| Formula | Symmetry | Theory | Remark | Result |
|---|---|---|---|---|
| CaInSn4 | #71 | r2SCAN+SOC | doubtful: it includes the strain energy of another functional's geometry | E_f -0.21 eV/atom |
| RhNi3Ag2 | Amm2 | PET-OMat-S (machine-learned potential) | - | shear modulus (VRH average) 46.21 GPa; Young's modulus E in the Hill approximation 126.0 GPa; polycrystalline Poisson's ratio ν (Hill average) 0.363; isotropic aggregate VP 4.631 km/s; polycrystalline shear wave velocity 2.149 km/s; Debye temperature ΘD from the average sound velocity 301.3 K |
| perovskite cadmium titanate | #62 | GGA-PBEsol | - | photon energy at which the absorption coefficient reaches 10 μm⁻¹ 2.570 eV; reflectance (589 nm) 26.73 %; 589 nm refractive index 3.141; extinction coefficient at 589 nm 0.000; 193 nm refractive index 1.999; extinction coefficient at 193 nm 1.201 |
| VCrCo6 | #187 | RPA@r2SCAN | doubtful: it includes the strain energy of another functional's geometry | E_f 0.02 eV/atom |